First-principles data

ωB97M-V/SMD//B3LYP-D4 predicts that Si–N bond cleavage by aqueous HF2⁻ in the silicon nitride cluster model Si(NH2)2F-NHSiH3 (with 6 extra explicit water molecules and 1 M etchant, via an associative route) (remark: this method missed its lab check) has a ΔE_el(separated reactants → reactant complex) of -36.2 kJ/mol, a ΔE_elec of TS1 (Si-F formation) vs. separated reactants of -24.7 kJ/mol, a ΔE_elec of the first intermediate (adduct) vs. separated reactants of -109.9 kJ/mol, an electronic energy of TS2 (2 H transfers) relative to the separated reactants of -45.2 kJ/mol, a relative electronic energy of the second intermediate (adduct, separated reactants set to zero) of -49.8 kJ/mol and an electronic energy ΔE of the third TS (transfer of H) measured from the isolated reactants of -39.5 kJ/mol. DFT (r2SCAN) gives a Ga atom (bonded to 4 O; 3.22 Å from the defect) at interstitial H (charge -1; as H on metal; nearest metals In at 1.7 Å, Zn at 2.8 Å, In at 3.1 Å, Ga at 3.2 Å and Ga at 3.2 Å) in a-InGaZnO (In:Ga:Zn = 3:2:1) (remark: such values missed their lab check; a learned potential made the glass; usually not the lowest form at this charge) a ⁷¹Ga quadrupole coupling constant (C_Q) of -19.1 MHz and an asymmetry parameter η of the electric field gradient tensor of 0.78. rev-vdW-DF2 gives atomic Cl adsorbed on Mo(110) precovered with 10.7 O per nm² (1.12 nm² cell) (remark: the layer has a lower arrangement that the search missed) a net atoms-in-molecules (AIM) charge of the adsorbate of -0.51 e, a ΔΦ_ads of 0.04 eV and a top harmonic vibrational frequency of the adsorbed species of 251 cm^-1. DFT (PBEsol) predicts that antipolar o-ZrO2 (Pbca) with 3.12% Ca cation substitution compensated by 1.56% vacancies on the O sublattice (lattice-matched to the polar phase's (001) plane under -3% biaxial strain, own minimum-energy orientation, cation disorder from a single Zr31CaO63 SQS) (remark: not checked against measurements) has a short lattice constant of the pseudocubic cell of 4.903 Å, a second-longest pseudocubic lattice parameter of 5.101 Å and a longest pseudocubic axis of 5.303 Å. DFT (r2SCAN) gives Ir in Fm-3m (in compression along [100], other stresses relaxed) a relative volume change at 0.8% compressive strain of -0.3 %, a relative volume change at 2% compressive strain of -0.8 %, a relative volume change at 4% compressive strain of -1.6 %, a relative volume change at 6% compressive strain of -2.2 % and a relative volume change at 8% compressive strain of -2.7 %. ωB97M-V//ωB97X-D3(BJ) gives gaseous GeH3(SiMe3) (name: (trimethylsilyl)germane) a Ge 4p character of the orbital vacated on vertical ionization of 37 %, a Si 3p character of the orbital vacated on vertical ionization of 24 %, a H 1s character of the orbital vacated on vertical ionization of 17 %, a C 2p character of the orbital vacated on vertical ionization of 14 % and a r.m.s. radius of the orbital that loses an electron on vertical ionisation of 2.0 Å. DFT (r2SCAN) gives a freestanding (101) thin film (t = 1.19 nm) of tetragonal tungsten silicide in I4/mmm (slab of 12 atomic layers cleaved to leave Si 0.99 Å above the underlying W plane on each face) (remark: not checked against measurements) an excess energy with respect to bulk at 0 K of 0.321 eV per atom and an excess energy per unit nominal surface area at 0 K of 2.28 J/m2. DD-RSH-CAM predicts that a Pd_{Zr} center in polar orthorhombic zirconium oxide has a minimum stable charge q_min of -4 e.